Calculated properties

free-standing HfO2 slab (parent phase: polar orthorhombic Pca21, orientation: (100), cation layers: 8), polar axis along c, 2 O per surface replaced by 2 F each, per 25 Å² cell by LDA on r2SCAN+rVV10 geometries (remark: not checked against measurements) → surface energy (mean of both faces, relative to the crystal and free HF and H2O at 0 K) -1.15 J/m^2, excess energy over the bulk monoclinic (P21/c) polymorph and free HF and H2O molecules at 0 K -177.7 meV per cation, polymorph energy of the bulk from which the slab was cut, measured from the monoclinic (P21/c) bulk 48.6 meV per cation, energy of the exchange reaction between the bare film and HF, evolving H2O, per O replaced by 2 F (negative if exothermic) -2.415 eV, magnitude of the vacuum potential step across the slab 0.00 eV
acetylacetone (enol) adsorbed on bare hexagonal La2O3(0001), coverage 0.83 per nm², reacted: split into C5H7O2 (on La) and H (on O), 1 O-H bond opened by HSE06-D3//r2SCAN+rVV10 (remark: other products may be lower) → reactive adsorption energy from the gas (negative if exothermic) -2.05 eV
Y2CdGe2 in P4/mbm, r2SCAN structure by PBEsol + Boltzmann transport with a constant relaxation time (remark: the same calculation in r2SCAN missed its lab check on Hall coefficients for a constant mean free path; a component's sign depends on the scattering that is assumed) → ordinary Hall effect (OHE) coefficient in a weak a-axis magnetic field at 295 K (negative for electrons) -0.439 ×10⁻¹⁰ m³/C, low-field ordinary Hall coeff. (295 K, B ∥ c, n-type negative) 21.2 ×10⁻¹⁰ m³/C, ordinary R_H at 295 K (low-field limit, directional average, negative if electron-like) 6.77 ×10⁻¹⁰ m³/C
InGaZnO4 in #10, aluminum–silicon complex (Al_{Ga}–Si_{Ga}), Ga and Zn ordered in rows, charge +1, C1 but nearly Cs symmetry, atom: the defect's Si, with 4 O as neighbours by r²SCAN → ω_E (stiffest axis, all other atoms clamped) 661 cm^-1, Einstein wavenumber along the intermediate principal axis (all other atoms fixed) 636 cm^-1, lowest principal Einstein frequency of the atom with the rest of the lattice held fixed 546 cm^-1
amorphous SiO2 surface with 1.4 free OH/nm², etch step (*O)3SiF + HF(g) + H2O(g) → (*O)2SiF2 + *OH + H2O(g) (HF breaking the Si-O back bond, with H2O as the proton's relay), attack on the 1.66 Å bond of the Si with pre-reaction bonds to F (1.58 Å) and O (1.62, 1.64, 1.66 Å), in a cell of 1.45 nm² by HSE06-D3(BJ)//r2SCAN+rVV10 (remark: not checked against measurements; one patch of a glass that a learned potential made; one site of one small amorphous model; other bonds change too; the surface is metastable, as it has a lower form) → net energy change from isolated reactants to isolated products -1.88 eV, E_des of the gaseous product 0.48 eV
perovskite-phase SrTiO3, (110) film at -1% biaxial strain, space group Imm2 by r2SCAN+rVV10 (remark: not checked against measurements) → strain energy E_strain relative to the zero-stress cell 11.4 meV per formula unit, mean biaxial stress (negative if compressive) -3.5 GPa
diamond cubic Si in Fd-3m, interstitial Tc, charge 0, spin 1/2, about D2d symmetry, nucleus: Si with 4 Si at 2.35 to 2.36 Å, 8.17 Å from the atom with the most spin, mean of 8 alike by r2SCAN on HSE06 geometries (remark: sensitive to the k-mesh; the isotropic part lacks core polarization) → ²⁹Si isotropic hyperfine coupling constant -4.06 MHz, axial component b of the ²⁹Si hyperfine tensor (A∥ = a + 2b) -0.36 MHz
hexagonal TaSi2, geometry optimized at the r²SCAN level by r2SCAN+SOC → resistivity–mean free path product for transport along a, constant-λ approximation 19.5 ×10⁻¹⁶ Ω m², product of bulk resistivity and electron mean free path for current along c, with constant mean free path 21.1 ×10⁻¹⁶ Ω m², resistivity × mean free path (constant MFP, based on direction-averaged conductivity) 20.0 ×10⁻¹⁶ Ω m²
(0001)-oriented α-Al2O3 with a hydroxylated surface (15.3 bridging OH sites/nm²), band of the C-C stretch of CH bonded to two C and Hf (mixed with the C-C stretch of CH bonded to two C; bend of CH bonded to two C and Hf; the 3rd highest in wavenumber of 4 such; one mode per cell) at the reacting site after the step O-H* + Hf(MeCp)2Me(OMe) → O-Hf(MeCp)2(OMe)* + CH4, A_cell = 1.4 nm² by GGA-PBEsol (remark: not checked against measurements; the product may have lower forms) → integrated IR absorption intensity per cell, polarised along the surface normal 1.5 km/mol
H-terminated Ge(001)-(2×1) under −3.0% biaxial strain, reaction H* + H* → H2(g) (recombinative desorption; both atoms leave one Ge atom) with both atoms from the first of two neighbouring top atoms that aren't dimerised (GeH-H and GeH-H), lateral cell area of 2.41 nm² by rev-vdW-DF2//r2SCAN+rVV10 (remark: not checked against measurements; includes a rearrangement after desorption) → desorption energy of the volatile product -0.25 eV
tetragonal (P42/nmc) ZrO2 with Al on 18.8% of the cation sites and compensating vacancies on 4.69% of the O sites, stress-free, one quasi-random Zr26Al6O61 cell by HSE06 on r2SCAN+rVV10 geometries (remark: not checked against measurements; the polar phase is strongly distorted; the tetragonal cell is distorted, and is tetragonal only on average) → top of the occupied states relative to that of the polar Pca2_1 phase, anion-aligned -0.02 eV, conduction band minimum relative to that of the polar Pca21 phase (aligned at the anions) 0.04 eV
In-Zn-O in the amorphous phase (In:Zn at. ratio 1:2), O atom (bonded to 2 In and 2 Zn; 2.84 Å from the defect) at interstitial H (charge +1; as a hydroxyl; nearest metals Zn at 2.5 Å, Zn at 2.6 Å, In at 2.6 Å, In at 2.6 Å and Zn at 2.8 Å) by r²SCAN (remark: not checked against measurements; a learned potential made the glass; without the cell's charged background, about 0.2 eV higher per unit of positive charge; with the core hole its sign may differ) → initial-state O 1s binding energy relative to the average for oxygen in the defect-free film 0.23 eV, O 1s binding energy shift without final-state effects, relative to the same atom in the absence of the defect 0.08 eV
pristine MgO (100) facet, C atom (bonded to 3 H and C; one of 4 alike) of intact adsorbed SiH3(NiPr2), coverage = 0.71/nm2 by PBEsol ΔSCF on r2SCAN+rVV10 geometries (remark: not checked against measurements) → C 1s BE shift (reference: C attached to C and 3 H in SiH3(NiPr2) vapor) -1.16 eV
clean W(110) surface, reaction Hf(NEtMe)4 → Hf(NEtMe)3* + NEtMe* (Hf(NEtMe)4 = tetrakis(ethylmethylamido)hafnium) at a full inhibitor layer of acetic acid (bound by AcOH → C2H3O2* + ½ H2; 7.4 per nm²), slab cell with a surface area of 1.48 nm² by optB88-vdW//r2SCAN+rVV10 (remark: not checked against measurements; a surface atom is drawn up, over an unknown barrier; from a constrained structure, not a true saddle; the inhibitors move aside, over an unknown barrier) → apparent barrier (transition state vs. separated reactants) 6.25 eV, E_a from the adsorbed state 7.15 eV, shift of the transition-state energy by the inhibitor, inhibited less uninhibited surface, each at its best site 8.93 eV
otherwise hydrogen-covered Si0.5Ge0.5(001)-(2×1) surface, epitaxially strained to the Si lattice parameter (−2.0%), reaction Ge2H6(g) → GeH3* + GeH3* (dissociative adsorption; GeH3 goes to the Si atom and GeH3 to the Ge atom) at the two atoms of one dimer (bare Si and bare Ge), lateral cell area of 2.36 nm² by transition-state theory on rev-vdW-DF2//r2SCAN+rVV10 (remark: r2SCAN+rVV10 missed its lab check on barriers; a lower path may exist; one random arrangement of the alloy) → log10 of the surface reaction rate constant in s⁻¹, starting from the adsorbed state, at 800 °C 9.0, log10 of the surface reaction rate constant in s⁻¹, starting from the adsorbed state, at 1000 °C 9.5
reaction NiCp2* → Ni(Cp)* + (Cp)* on Ni/Si-terminated NiSi(111) by harmonic transition-state theory on rev-vdW-DF2 (remark: this method missed its lab check on barriers; the saddle has no imaginary mode on a rigid slab; the saddle is mainly another motion than the bond's breaking) → base-10 logarithm of the forward reaction rate constant in s⁻¹ at 200 °C -0.7, base-10 logarithm of the forward reaction rate constant in s⁻¹ at 300 °C 1.7, base-10 logarithm of the forward reaction rate constant in s⁻¹ at 400 °C 3.4, log10 of the site-normalized backward rate constant in s⁻¹ at unit coverages, 300 °C -21.0, log10 of the reactive sticking probability at 300 °C -1.0